Calculated properties

PbGe3O8 in C2/m, on the lattice of SnGe3O8 by LDA => electron effective mass m* 0.21 m_e